Crystal & Symmetry & System & Method & Remark & Ionization potential (IP) [eV] & measured \\
\hline
WMo2S6 & - & sheet & TPSS & - & 5.9 & - \\
tetragonal gadolinium orthoniobate(001) & I4₁/a, #88 & 8.3-Å-thick slab & GGA-PBEsol & - & 7.1 & - \\
magnesium difluoride & - & slab cut parallel to the (110) plane, approximately 10 Å thick & LDA & - & 9.0 & - \\
monoclinic InBiS₂(010) & C2/m, #12 & 9.3-Å-thick slab & EV93 & - & 4.2 & - \\
monoclinic HfZrTiS₆ & Cm, #8 & isolated sheet, 2 monolayers & rVV10 & - & 6.4 & - \\
rhombohedral TiSnPtS₆ & R3, #146 & isolated sheet, 2 monolayers & r²SCAN+rVV10 & doubtful: the cells may differ in a second way, such as a distortion that only some of them made, so their differences needn't come from the stated change & 6.8 & - \\
cubic red copper oxide(311) & Pn-3m, #224 & 5.1-Å-thick slab & GGA-PBEsol & - & 5.3 & Cu2O (Pn-3m): ionisation energy = 5.15 eV (photoemission threshold) \\
Cd3ZnS3Se & Cm & (010) surface, 4.1 Å film & optB88-vdW & - & 6.3 & - \\
Ga2SiS & I-42d & (110) surface, 9.8 Å film & GGA-PBEsol & - & 5.1 & - \\
In₂HfO₅ & - & slab cut parallel to the (001) plane, thickness ≈ 11 Å, indices referred to the ordered cell & N12-SX & - & 7.0 & - \\
FrNaH2 & P4/nmm & (100) surface, 4.5 Å film & MS-PBEl & - & 3.9 & - \\
Tl2Cu2HfSe4 & C2/m & (010) surface, 7.7 Å film & r²SCAN & - & 5.2 & - \\